r²SCAN run on Li2Nd2Si3 (space group Cmcm) finished: Re(ε) at 633 nm = 8.4, imaginary part of the dielectric function at 633 nm = 23
r²SCAN run on Sr2Pd6Ge (space group Fm-3m) finished: Re(ε) at 633 nm = 0.84, imaginary part of the dielectric function at 633 nm = 16
r²SCAN run on Mg9In2Bi (space group P4/mmm) finished: Re(ε) at 633 nm = -25, imaginary part of the dielectric function at 633 nm = 26
r²SCAN+rVV10 run on AgSbTe (space group C2/m) finished: Re(ε) at 633 nm = -2.1, imaginary part of the dielectric function at 633 nm = 29
r²SCAN run on ZrCuAuAl (space group P6_3mc) finished: Re(ε) at 633 nm = 10, imaginary part of the dielectric function at 633 nm = 18
r²SCAN run on La4Rh3Au (space group Pmm2) finished: Re(ε) at 633 nm = 1.8, imaginary part of the dielectric function at 633 nm = 24
r²SCAN+rVV10 run on Ag2SeBr5 (space group Cmcm) finished: Re(ε) at 633 nm = 7.9, imaginary part of the dielectric function at 633 nm = 2.9
r²SCAN run on Pt4B3 (space group C2/c) finished: Re(ε) at 633 nm = -2.3, imaginary part of the dielectric function at 633 nm = 22